First-principles data

Compound & Space group & Case & Method & Remark & Result & experimental value \\
\hline
WMoO6 & P4/mmm & at 7.5 GPa & DFT-PBE & - & atomic volume 13.5 Å³ per atom & - \\
monoclinic Fe2Mn & #12 & (001)-plane biaxial strain: +1.5% & SCAN & - & net spin moment 0.00 Bohr magnetons per atom & - \\
tetragonal SnTi2PbS6 & #123 & - & DFT-PBE & - & density of states within about 0.2 eV of the Fermi energy 0.292 states/eV per atom & - \\
ReMoS4 & - & two-dimensional structure, +1% in-plane uniaxial strain perpendicular to the shortest lattice vector & DFT-PBE & - & lattice parameter a 3.138 Å; lattice parameter b 5.618 Å; mean NN distance 2.399 Å; thickness between the outermost atoms 3.252 Å; minimum first-shell coordination distance d_min of S 2.386 Å; maximum first-shell bond length around sulfur 2.475 Å & - \\
tetragonal Sn3MgO4 & #99 & - & rev-vdW-DF2 & - & calculated minimum direct band gap 1.823 eV & - \\
rhombohedral GaP & #166 & - & hybrid DFT (HSE06) & - & calculated Eg 1.46 eV & GaP (cubic, F-43m): band gap 2.26 eV (300 K) \\
cubic WK2Cl6 & #225 & (001)-plane biaxial strain: +0.5% & DFT-PBE & - & atomic volume 27.8 Å³ per atom & - \\
Ga7P6As & R3m & +6.75% shear strain between [0001] and [1-100] & GFN1-xTB (tight binding) & - & E_strained − E_unstrained 11.35 meV per atom; tangential stress 2.419 GPa & - \\
TaSi3C4 & P3m1 & +1.6% uniaxial strain along [11-20] & GFN1-xTB (tight binding) & - & density of states within about 0.4 eV of the Fermi energy 0.259 states/eV per atom & - \\
trigonal PtTiSe4 & #164 & (0001)-plane biaxial strain: -1% & rev-vdW-DF2 & - & lattice strain perpendicular to the (0001) planes 1.201 % & - \\
tetragonal Ti2SrBaO6 & #107 & - & PET-OMAD-S+D3(BJ) (machine-learned potential) & - & atomic volume 11.9 Å³ per atom & - \\
W2S3Se & - & two-dimensional structure, uniaxially strained by +4% along a shortest lattice vector, transverse dimensions unchanged & vdW-DF-cx & - & calculated Eg 1.54 eV & - \\
orthorhombic PtSnS4 & #74 & strained +3% in shear between [100] and [010] & DFT-PBE & doubtful & CBM effective mass 0.46 m0 & - \\
cubic LaLiCs2F6 & #225 & - & DFT-PBEsol & - & lowest q = 0 optical phonon frequency ν_opt (minus sign if imaginary) 68.48 cm^-1; average electronic part of the relative permittivity 2.498; long-wavelength index of refraction (isotropic average) 1.581; refractive index difference ne − no 0.000 & - \\
monoclinic Al2GaPAs2 & #8 & (001)-plane biaxial strain: -2.25% & DFT-PBEsol & - & CBM effective mass 0.33 m0 & - \\
monoclinic GeSiO4 & #4 & under uniaxial strain of +0.8% in the [001] direction & RPBE+D3 & - & hole effective mass (harmonic mean over directions) 2.709 m0 & - \\